## interstitial H in amorphous InGaZnO4 of low density (5.53 g/cm³), charge -1, as a hydroxyl whose O is bonded to In at 2.10 Å, In at 2.23 Å, with the next O 1.94 Å from H
DFT (r2SCAN) results
remark: a learned potential made the glass; this method's wavenumbers just missed their lab check
harmonic O-H stretch wavenumber: 3564 cm-1
O-H bond length: 0.974 Å
Bader charge of H: 0.59 e